DFT results

Q: What does DFT-HSE06 give for Ba4N2HBr in R-3m, rhombohedral?
A: The calculated band gap is 2.00 eV.